Calculated properties

Task: estimate the DFT-r2SCAN result for tetragonal IrNiHf$_4$ (space group I422).
Answer: density 14.23 g/cm³, energy above competing phases 44 meV/atom, cohesive energy 6.73 eV/atom and states at Fermi level 1.24 per eV per atom

Q: What does DFT-r2SCAN give for tetragonal Ga$_3$CuLa (space group P4/nmm)?
A: The density is 7.09 g/cm³, the energy above competing phases is 53 meV/atom, the cohesive energy is 3.82 eV/atom and the states at Fermi level is 0.39 per eV per atom.